{"compound": "AlTaSe4", "space_group": "I41md", "method": "GGA-PBEsol", "formation energy [eV/atom]": -0.58}
{"compound": "Sr2ZrSnO6", "space_group": "Pmm2", "method": "MACE-MPA-0+D3(BJ) (machine-learned potential)", "formation energy [eV/atom]": -2.95}
{"compound": "In4PSb2As", "space_group": "Pm, monoclinic", "method": "GGA-PBEsol", "formation energy [eV/atom]": -0.11}
{"compound": "AlB5N5P", "space_group": "P3m1", "method": "DFT-LDA", "remark": "doubtful: it includes the strain energy of another functional's geometry", "formation energy [eV/atom]": -0.73}
{"compound": "cobalt copper silicide CoCuSi2", "space_group": "Pmn2_1, orthorhombic", "method": "GGA-PBE", "formation energy [eV/atom]": -0.21}
{"compound": "gadolinium ruthenium germanide GdRuGe", "space_group": "Pnma, orthorhombic", "method": "PBE+U", "formation energy [eV/atom]": -0.64}
{"compound": "TaNbWC3", "space_group": "P3m1", "method": "r²SCAN", "formation energy [eV/atom]": -0.40}
{"compound": "titanium tin selenide TiSnSe4", "space_group": "P2/m, monoclinic", "method": "SCAN", "remark": "doubtful: it includes the strain energy of another functional's geometry", "formation energy [eV/atom]": -0.73}
{"compound": "scandium aluminum arsenide ScAl2As3", "space_group": "P-6m2, hexagonal", "method": "PET-OMAD-S (machine-learned potential)", "formation energy [eV/atom]": -0.58}
{"compound": "sodium lithium copper selenide NaLiCu2Se2", "space_group": "P4mm, tetragonal", "method": "GGA-PBEsol", "formation energy [eV/atom]": -0.62}
{"compound": "calcium tin lead oxide Ca2SnPbO6", "space_group": "P4/mmm, tetragonal", "method": "GGA-PBEsol", "formation energy [eV/atom]": -1.85}
{"compound": "barium calcium lead oxide BaCaPb2O6", "space_group": "P4/mmm, tetragonal", "method": "SevenNet-l3i5 (machine-learned potential)", "formation energy [eV/atom]": -1.57}
{"compound": "Co2MoVP4", "space_group": "P-6m2", "method": "r²SCAN", "remark": "doubtful: it includes the strain energy of another functional's geometry", "formation energy [eV/atom]": -0.63}
{"compound": "Pt2NiAg2Cu7 intermetallic", "space_group": "Pmm2, orthorhombic", "method": "MACE-MPA-0 (machine-learned potential)", "formation energy [eV/atom]": -0.02}
{"compound": "rutile CrO2", "system": "initial structure: rutile", "method": "GGA-PBE", "formation energy [eV/atom]": -1.89, "observed": "formation enthalpy = -582 kJ/mol (298 K)"}
{"compound": "indium gallium aluminum antimonide InGaAlSb3", "space_group": "Cm, monoclinic", "method": "DFT-LDA", "formation energy [eV/atom]": -0.15}
{"compound": "SnSiC2", "space_group": "R3m, rhombohedral", "method": "GGA-PBEsol", "formation energy [eV/atom]": 0.39}
{"compound": "SrIn2Al2", "space_group": "Imm2", "method": "PET-OMat-S (machine-learned potential)", "formation energy [eV/atom]": -0.23}
{"compound": "zirconium carbide Zr3C", "space_group": "P6_322, hexagonal", "method": "r²SCAN", "remark": "doubtful: it includes the strain energy of another functional's geometry", "formation energy [eV/atom]": -0.48}
{"compound": "W2Ta2S3Se5", "space_group": "P3m1, trigonal", "method": "optB88-vdW", "formation energy [eV/atom]": -0.86}
{"compound": "zinc tungsten oxide ZnWO3", "space_group": "R-3c, rhombohedral", "method": "GGA-PBEsol", "formation energy [eV/atom]": -1.59}
{"compound": "AlBN2", "space_group": "R3m, rhombohedral", "method": "rev-vdW-DF2", "formation energy [eV/atom]": -1.09}
{"compound": "α-CdP2", "method": "vdW-DF-C09", "formation energy [eV/atom]": -0.06}
{"compound": "cubic SrCl2", "system": "initial structure: fluorite", "method": "GGA-PBE", "remark": "doubtful: it includes the strain energy of another functional's geometry", "formation energy [eV/atom]": -2.54, "observed": "formation enthalpy = -828.4 kJ/mol, or -2.862 eV/atom (298 K)"}